In2Ga2AlSbAs4 (No. 8) by PBE → mixing energy relative to In2Ga2AlSb5 and In2Ga2AlAs5 in the Cm structure 9.971 meV per atom